Simulation summary

At the r²SCAN level, Zn at the Al position (ZnAl) (next to 6 Al and 6 Ga) in Ga2Al3 (R-3m) (1 in 21) shows an energy of substitution of 0.11 eV. According to LDA, Pb substituting for Al (next to 4 P) in Al4NP3 (Amm2) (1 in 24) (remark: doubtful: it includes the strain energy of another functional's geometry) has an energy of substitution of 2.66 eV. According to GGA-PBEsol, Sc at the Y position (ScY) in YCuSi (P63/mmc) (1 in 8) has an energy of substitution of 0.35 eV. According to PET-OMAD-S (machine-learned potential), P substituting for C (next to 3 Ti and 3 Zr) in Zr2Ti2VC5 (R-3m) (1 in 20) has an energy of substitution of 0.40 eV.